Computed values

At the r²SCAN+rVV10 level, Ruddlesden-Popper Sr₂TiO₄ with 1 Sr replaced by La and 1 Ti replaced by Al per 4 formula units (lowest arrangement found, stress-free, space group Pmm2, the ideal Ruddlesden-Popper cell's axes a ≤ b) (remark: not checked against measurements; includes local shifts around the defects) shows an average a-axis polar displacement of titanium atoms of 0.000 angstrom, a polar displacement parallel to b averaged over titanium sites of 0.000 angstrom, a mean polar displacement Δ_Ti along c of 0.007 angstrom and a polarization estimated from nominal ionic charges of 0.9 μC/cm2. At the r²SCAN+rVV10 level, anatase TiO₂:In,Li (1 In replacing Ti, 1 interstitial Li, 8-formula-unit cell) (most stable of the configurations considered, cell and ions relaxed without stress, Cm (No. 8), a ≤ b along the ideal anatase axes) (remark: not checked against measurements; includes local shifts around the defects) shows an average a-axis polar displacement of titanium atoms of 0.013 angstrom, a polar displacement parallel to b averaged over titanium sites of 0.000 angstrom and a mean polar displacement Δ_Ti along c of 0.010 angstrom.